First-principles data

At the r2SCAN level, Al$_{3}$InAs$_{3}$P (Cm) shows a mixing energy relative to InAl$_{3}$P$_{4}$ and InAl$_{3}$As$_{4}$ in the I$\bar{4}$2m structure of 2.984 meV/atom.